Computed values

1. Pt6MnMg5 in Immm, orthorhombic: PBEsol (remark: not the ground state) formation energy -0.73 eV/atom
2. BaLaAl2O6 in P4/mmm: r2SCAN formation energy -3.25 eV/atom